With r²SCAN, we obtain for the (010) surface of MgZnSe2 (Pmc21) (21.3 Å film) a surface energy σ of 0.49 J/m^2.
Calculations on sulfur replacing bromine (S_{Br}) (site 2 of 2) in Br6 Fe1 Zr1 (C2/m) (1-in-24 replacement) with LDA yield a total magnetic moment per cell of 0.998 Bohr magnetons.
Calculations on a neutral calcium vacancy defect (v_{Ca}) in Ba1 Bi1 Ca1 Cu1 O5 (P4mm) (supercell of 36 atoms) with HSE (remark: doubtful) yield a degree of spin polarisation around EF of 28.58 %, a total magnetic moment per cell of 3.443 Bohr magnetons and a largest atomic spin magnetic moment of 0.692 Bohr magnetons.
Calculations on a (112̄0)-oriented surface of Cd3 Mg2 S4 Te1 (R3m) (4.2 Å thick film) with GGA-PBEsol yield an ionization energy of 5.96 eV.
With r2SCAN+rVV10, we obtain for cobalt replacing phosphorus (Co_{P}) in N3 P1 Zn2 (Cmc2₁) (1-in-6 replacement) a substitution energy of 4.86 eV.
With GAM, we obtain for ordered Hf₀.₂Ti₀.₈C (R3̄m) an electronic density of states near the Fermi level (within about 0.4 eV) of 0.175 states/eV per atom.
With MACE-MPA-0 (machine-learned potential), we obtain for the (100) surface of Mg2SnSiP4 (I-4) (8.7 Å film) a surface energy σ of 0.96 J/m^2.
Calculations on a neutral molybdenum vacancy defect (v_{Mo}) in Ge4 Mo1 Si4 W3 (P4mm) (48-atom supercell, elemental reference states) with OFR2 (remark: doubtful: it includes the strain energy of another functional's geometry) yield a ΔEf of 3.41 eV.
With GGA-PBEsol, we obtain for the (100) surface of CsAgBiCl6 (C2) (10.7 Å film) (remark: doubtful: the cells may differ in a second way, such as a distortion that only some of them made, so their differences needn't come from the stated change) a work function Φ of 6.09 eV.
Calculations on zinc replacing cadmium (Zn_{Cd}) in Br5 Cd1 Cs3 (I4/mcm) (1-in-4 replacement) with HSE06+SOC yield a calculated largest spacing between adjacent energy levels near the Fermi level of 4.297 eV and a calculated gap between the highest occupied and lowest unoccupied levels of 4.297 eV.
Calculations on silver replacing platinum (Ag_{Pt}) in H4 Pt1 Sr1 (Immm) (1-in-6 replacement) with r²SCAN yield a substitution energy of 3.52 eV.
Calculations on gold replacing scandium (Au_{Sc}) in C1 Sc2 (P3̄m1) (1-in-18 replacement) with r²SCAN yield a lattice constant a of 3.310 Å, a lattice parameter c of 5.572 Å, an average of the 3 shortest interatomic distances from the doping site of 2.466 Å and a per-atom volume change ΔV/V0 of -2.337 %.
Calculations on a (112̄0)-oriented surface of C2 Nb4 P1 Sn1 (P6̄m2) (4.9 Å thick film) with HSE (remark: doubtful: it includes the strain energy of another functional's geometry) yield a surface energy σ of 2.31 J/m^2.
Experiment gives undoped Pt1 S1 (P42/mmc) an optical gap of 0.8 eV (300 K, direct). Calculations on ruthenium replacing platinum (Ru_{Pt}) (site 3 of 3) in Pt1 S1 (P4₂/m) (x_Ru = 12.5%) with HSE yield a calculated largest spacing between adjacent energy levels near the Fermi level of 0.367 eV and a calculated gap between the highest occupied and lowest unoccupied levels of 0.367 eV.
Calculations on Pd2AsTe (P-6m2) with optB86b-vdW (remark: doubtful: it includes the strain energy of another functional's geometry) yield a heat of formation of -0.28 eV/atom.
With rVV10, we obtain for a (101̄0)-oriented surface of Cu1 Mg5 (P6̄2m) (9.2 Å thick film) (remark: doubtful: it includes the strain energy of another functional's geometry) a surface energy σ of 0.86 J/m^2.
With GGA-PBEsol, we obtain for neutral oxygen in an interstitial position (Oᵢ) in Sc2 Se1 (P3̄m1) (supercell of 27 atoms) an electronic density of states near the Fermi level (within about 0.4 eV) of 0.968 states/eV per atom.
With HSE, we obtain for a slab model of the (100) surface of B1 Mo1 (approximately 8 Å thick, with Ta on the outermost Mo sites) a calculated bandgap of 0.00 eV.
Calculations on a nanosheet of In1 Te1 (R3̄m) (3-layer stack) with HSE06+D3 yield a CBM effective mass of 0.13 m_e.
With GGA-PBEsol, we obtain for a (1 0 0)-oriented surface of Mo1 Si1 Zr1 (Pnma) (6.9 Å thick film) a surface energy σ of 3.11 J/m^2.
Calculations on the (110) surface of V4Pt5Au (P4/mmm) (7.6 Å film) with GGA-PBEsol yield a surface energy σ of 2.71 J/m^2.
With GGA-PBEsol, we obtain for a neutral germanium vacancy defect (v_{Ge}) (site 3 of 10) in C3 Ge10 Si3 (P3m1) (supercell of 48 atoms) (remark: doubtful: a label or description may not fit the structure that was computed) an electronic density of states near the Fermi level (within about 0.4 eV) of 0.185 states/eV per atom.
Calculations on a (0 1 0)-oriented surface of ordered Cd₀.₂₅Zn₀.₇₅Te (Cm) (8.7 Å thick film) with r²SCAN yield a surface energy σ of 0.28 J/m^2.
With GGA-PBEsol, we obtain for lanthanum replacing calcium (La_{Ca}) in Ca1 P2 Pd4 (P4₂/mnm) (1-in-4 replacement) an electronic density of states near the Fermi level (within about 0.4 eV) of 0.531 states/eV per atom.
With GGA-PBEsol, we obtain for Cu substituting for Mg (site 1 of 2) in Mg2SnGeN4 (Pc) (12.5% Cu) a total magnetic moment per cell of 0.999 Bohr magnetons and a largest atomic spin magnetic moment of 0.455 Bohr magnetons.
Calculations on a neutral phosphorus vacancy defect (v_{P}) in ordered ScP₀.₅As₀.₅ (R3̄m) (28-atom supercell, elemental reference states) with HSE (remark: doubtful: it includes the strain energy of another functional's geometry) yield a ΔEf of 3.40 eV.
Calculations on silicon replacing antimony (Si_{Sb}) (site 5 of 5) in Al6 As3 In2 Sb5 (R3m) (1-in-15 replacement) with r²SCAN yield a calculated largest spacing between adjacent energy levels near the Fermi level of 0.529 eV and a calculated gap between the highest occupied and lowest unoccupied levels of 0.000 eV.
Calculations on a neutral fluorine vacancy defect (v_{F}) in F6 Na1 Pt1 Rb1 (P312) (supercell of 27 atoms) with LDA yield a total magnetic moment per cell of 1 Bohr magnetons and a largest atomic spin magnetic moment of 0.650 Bohr magnetons.
With r²SCAN, we obtain for Cu4 S7 Se1 Sn2 Zn2 (Cc) (distant dopant pair) (remark: doubtful) a calculated largest spacing between adjacent energy levels near the Fermi level of 0.643 eV.
Calculations on a neutral silicon vacancy defect (v_{Si}) in Fe1 Si2 Zr6 (P31m) (supercell of 27 atoms) with optPBE-vdW yield an electronic density of states near the Fermi level (within about 0.4 eV) of 1.107 states/eV per atom.
Calculations on a neutral selenium vacancy defect (v_{Se}) (next to 4 Ni) in Ga1 Ni5 Se8 (I4̄m2) (supercell of 28 atoms) with r²SCAN yield an average outward movement of the atoms coordinating the defect site of 0.249 Å and a maximum displacement of a host atom from its unrelaxed position of 0.666 Å.
Calculations on Sr2PdGe2 (C2/m) with r²SCAN yield a calculated bandgap of 0.00 eV.